Computed values

Co₃Fe₂NiPd₂ (space group P1̄, No. 2) by EAM (force field) (remark: doubtful: the cells may differ in a second way, such as a distortion that only some of them made, so their differences needn't come from the stated change) -> energy of mixing from Fe2Co3Ni3 and Fe2Co3Pd3 in the C2/m structure 7.612 meV/atom
Co₆Fe₄NiPd₅ (space group P1̄, No. 2) by HISS (remark: doubtful: it includes the strain energy of another functional's geometry) -> energy of mixing from Fe2Co3Ni3 and Fe2Co3Pd3 in the C2/m structure 0.818 meV/atom